DFT results

Magnesium-site copper (11-fold site) in hexagonal Mg3Pt2Sn2 [P63/mmc, no. 194] (substitution level 1/18) was studied in HSEsol, where its D(E) averaged from about 0.4 eV below to about 0.4 eV above E_F equals 0.262 states/eV per atom.
Within DFT (r2SCAN), monoclinic Ge3Sn [Cm, no. 8] is found to have a D(E) averaged from about 0.4 eV below to about 0.4 eV above E_F of 0.058 states/eV per atom.
rhombohedral Ag7Cu3 [R-3m, no. 166] was studied in DFT (r2SCAN), where its D(E) averaged from about 0.4 eV below to about 0.4 eV above E_F equals 0.274 states/eV per atom.
Within hybrid DFT (HSE06), neutral antisite bismuth on the silver sublattice (4-fold site) in tetragonal Ag3Ba2Bi4Y [P-4m2, no. 115] (supercell of 30 atoms) is found to have a D(E) averaged from about 0.4 eV below to about 0.4 eV above E_F of 0.244 states/eV per atom.
trigonal C8Si5Ta3 [P3m1, no. 156] was studied in hybrid DFT (HSE06), where its D(E) averaged from about 0.4 eV below to about 0.4 eV above E_F equals 0.223 states/eV per atom.
VPd2 [C2/m] was studied in WC, where its D(E) averaged from about 0.4 eV below to about 0.4 eV above E_F equals 0.856 states/eV per atom.
Co substituting for Fe (next to 4 Fe and 8 Pd) in Fe3Pd4Ni [C2/m] (1 in 12) was studied in DFT (r2SCAN), where its D(E) averaged from about 0.4 eV below to about 0.4 eV above E_F equals 0.674 states/eV per atom, its spin polarisation near the Fermi level equals -63.27 %, its net μ_spin per cell equals 46.69 μ_B and its maximum atom-resolved spin moment equals 3.479 μ_B.
Silver-site platinum (site 3 of 4) in triclinic Ag7Pd3 [P-1, no. 2] (substitution level 1/21) was studied in hybrid DFT (HSE06), where its D(E) averaged from about 0.4 eV below to about 0.4 eV above E_F equals 0.220 states/eV per atom.